First-principles data

formula, space group, case, functional, result
tetragonal PdPt₄Ni₃, I4/mmm, -, HSE06 hybrid DFT, electronic density of states near the Fermi level (within about 0.2 eV) 0.420 states/eV per atom; spin polarisation near the Fermi level -37.57 %; largest local spin magnetic moment μ_spin 1.391 μ_B
monoclinic GeMnSe₄, C2/m, -, HSE06 hybrid DFT, electronic density of states near the Fermi level (within about 0.2 eV) 0.120 states/eV per atom; spin polarisation near the Fermi level 47.44 %; largest local spin magnetic moment μ_spin 3.644 μ_B
monoclinic FeV₂S₆, C2/m, uniaxial strain ε = -1% along [010], r²SCAN+D3(BJ), electronic density of states near the Fermi level (within about 0.2 eV) 0.311 states/eV per atom; strain energy 0.728 meV/atom; axial stress under uniaxial loading (tensile positive) -1.505 GPa
tetragonal AgAl₂S₄, P4̄2m, ε_biax = +1.5% in the (001) plane, HSE06 hybrid DFT, electronic density of states near the Fermi level (within about 0.2 eV) 0.532 states/eV per atom; strain energy 2.821 meV/atom; average in-plane stress (tensile positive) 1.222 GPa